DFT results

According to rev-vdW-DF2, the reaction Rh(cod)* + O* → Rh(cyclo[CH2CH2CHCHCH2CHCHCH])* + OH* on Rh(211) (cod: 1,5-cyclooctadiene) has a r(C···H) of the scissile bond in the transition structure of 1.46 Å, a H–O distance in the transition state, forming bond of 1.17 Å, a TS imaginary mode frequency with a frozen slab (absolute value) of 1396 1/cm, a net charge on the adsorbate at the saddle point (Bader partitioning) of -0.37 e and a zero-point energy correction to the forward activation energy of -0.17 eV.

According to PW6B95-D3(BJ)//ωB97X-D3(BJ), the gas-phase complex formed between MoCl5 and cyclic OSiH2OSiH2 before they react to yield Mo(OSiH2OSiH2Cl)Cl4 (doublet; second reactant: a molecular model of a siloxane ring of two Si; surface modeled: silica) (remark: not checked against measurements) has an enthalpy at 298 K with respect to the infinitely separated reactants of -84.4 kJ mol⁻¹.

At the r2SCAN+rVV10 level, a C atom (in C4HF5; bonded to F and 2 C, and to N of the surface) of reacted hexafluorobutadiene (split into C4HF5 (with H from the slab, on N) and F (with no bond to the surface)) on (3NH2 + NH3)/AlN(0001) with one adsorbate on each top-layer Al (adsorbate coverage of 1.00 per nm²) (remark: the slab has an unscreened polarization field; other products may be lower) shows a C-F bond distance of 1.46 Å, a smallest bond length d(C–C) of 1.51 Å, a longest C–C bond length of 1.60 Å, a C–N bond length to the surface of 1.40 Å and a vertical distance above the highest heavy atom of the adsorbate-free surface of 1.3 Å.

At the CCSD(T)//ωB97X-D3(BJ) level, the gas-phase dissociative electron attachment e⁻ + GeHMeCl2 → GeMeCl2⁻ + H (remark: not checked against measurements) shows a reaction threshold energy from thermochemistry at 0 K of 0.58 eV.

At the r2SCAN+rVV10 level, an F atom (bonded to 3 Ru of the surface; one of 3 alike) of reacted SF6 (split into F3S (on Ru) and 3 × F (on Ru)) on uncovered (0001) face of ruthenium (adsorbate coverage of 0.99 per nm²) (remark: other products may be lower) shows a shortest F(adsorbate)–Ru(surface) bond length of 2.21 Å, a maximum F–Ru bond distance to the substrate of 2.28 Å and a vertical distance above the highest heavy atom of the adsorbate-free surface of 1.7 Å.

At the CCSD(T)//ωB97X-D3(BJ) level, the dissociative (e,2e) reaction of gas-phase CH3CCl3 leading to atomic H and rearranged CCl3CH2⁺ (parent molecule: 1,1,1-trichloroethane) shows a reaction threshold energy from thermochemistry at 0 K of 12.05 eV.

According to r2SCAN+rVV10, zirconium vacancy in free-standing single-layer 1T-ZrSe2 (remark: depends on the cell's size; not checked against measurements) has an E_f^0 referenced to hcp zirconium of 6.61 eV, a neutral defect formation energy (Zr-rich) of 6.61 eV and a neutral defect formation energy (Se-rich) of 2.12 eV.

At the r2SCAN+rVV10//rev-vdW-DF2 level, the reaction Ta(CH3)3Cl* → Ta(CH3)2Cl* + CH3* on N-terminated ε-TaN(10-11) (remark: the same calculation in rev-vdW-DF2 missed its lab check) shows an activation energy from the adsorbed reactant of 0.50 eV.

At the one-shot HSE06 on r2SCAN+rVV10 orbitals and geometries level, a freestanding (110)-oriented rutile TiO2 (P42/mnm) film 4 cation layers thick (cell: 2×1, cell area: 38 Å², H2O uptake: 5 per face per cell) (remark: not checked against measurements; some molecules are loosely bound and turn easily; sensitive to the arrangement of H; one-shot gaps come out too wide in this compound; the k-mesh can miss a band edge) shows an electron affinity referenced to the mean vacuum level of the two surfaces of 3.50 eV and a calculated energy gap (counting any surface states) of 4.0 eV.

At the rev-vdW-DF2 level, the band of the rock of SiH2 bonded to Cl and Si (mixed with the motion of the slab's own bonds; one mode per cell) at the reacting site before the step SiH2Cl* → SiH* + HCl(g) (at two bonded surface atoms (Si-SiH2Cl and Si-H)) on otherwise H-passivated (110) surface of Si (computational cell 1.3 nm² in area) shows a harmonic wavenumber of 479 1/cm.

According to scalar-relativistic r2SCAN, a two-atom system of uncharged Kr and Bi in free space (energetically lowest electronic state obtained) has a HOMO level at 2.4 Å separation of -3.68 eV, a HOMO level at 2.6 Å separation of -3.73 eV, a HOMO level at 2.8 Å separation of -4.26 eV, a HOMO level at 3 Å separation of -4.66 eV, a HOMO level at 3.25 Å separation of -5.02 eV and a HOMO level at 3.5 Å separation of -5.25 eV.

According to RPBE//r2SCAN+rVV10, the reaction O(g) → O(surface) on Si0.5Ge0.5(100)-(2×1), with one Cl on each dimer atom, after adsorbing 13.1 O per nm² (1.23 nm² cell) (remark: r2SCAN+rVV10 missed its lab check on metals; a rebuilt layer, which a real surface needn't reach; one random arrangement of the alloy) has an avg. reaction energy, zero to current coverage of -6.21 eV.

At the rev-vdW-DF2//r2SCAN+rVV10 level, the reaction MoO2Cl2 → MoO2Cl* + Cl* at a full inhibitor layer of hexanethiol (bound by HexSH → C6H13* + S* + ½ H2; 2.6 per nm²) on clean (110) facet of Mo (1.54 nm² of surface per supercell) (remark: not checked against measurements; the inhibitors move aside, over an unknown barrier) shows an E(adsorbed products) − E(separated reactants) of -2.30 eV.

According to rev-vdW-DF2//r2SCAN+rVV10, the reaction C4H10O3P* + H* → C4H10 + HO3P* at a full inhibitor layer of butylphosphonic acid (bound by BuPO3H2 + OH* → PC4H10O3* + H2O; 3.4 per nm²) on amorphous SiO2 with 4.1 OH per 100 Å² of surface (1.45 nm² of surface per supercell) (remark: r2SCAN+rVV10 missed its lab check on layers' densities and losses; one patch of a glass that a learned potential made; other bonds change too; the slab has a lower form) has an E_rxn, adsorbed final state of 2.34 eV, an E_rxn, separated final state of 2.79 eV and a ΔE_des (gaseous product) of 0.45 eV.

At the DFT-HSE06 level, Sc2Ni2Sn (No. 127) (r²SCAN geometry) shows a ρ₀λ product along a (constant mean free path approximation) of 20.5 ×10⁻¹⁶ Ω m², a product of bulk resistivity and electron mean free path for current along c, with constant mean free path of 8.30 ×10⁻¹⁶ Ω m² and a ρλ product (constant mean free path, from the direction-averaged conductivity) of 13.8 ×10⁻¹⁶ Ω m².

At the DFT-PBEsol level, wurtzite AlN with B on 16.7% of the cation sites ((0001) film at 0% biaxial strain, one quasi-random Al40B8N48 cell) (remark: not checked against measurements) shows an open-circuit longitudinal sound velocity along the c axis of 11.00 km s⁻¹.